Computed values

Compound	Symmetry	Functional	Bulk modulus [GPa]
CdHg3STe3	Amm2	Stillinger-Weber (force field)	47